Calculated properties

At the PBEsol on r2SCAN geometries level, one impact of a neutral 25 eV Ne atom on initially adsorbate-free p(2×2) asymmetric-dimer Si(100) slab with F added at an areal density of 13.5 nm⁻² (0° incidence (along the normal), aimed 0.1 Å from the top Si atom, passing an F 0.8 Å above the top at 1.30 Å and another F 0.6 Å above the top at 1.50 Å, slab temperature 0 K) (remark: not checked against measurements; one trajectory, not a mean) shows an E(relaxed slab) + E(departed species at rest) − E(initial slab) − E(free projectile) of 3.15 eV.